Calculations on tetragonal NiO5SrY2 (P4/mbm, #127) with r2SCAN+U yield a formation energy of -3.10 eV/atom.
With r2SCAN, we obtain for monoclinic CrFeN4ScY (C2/m, #12) a formation energy of -1.24 eV/atom.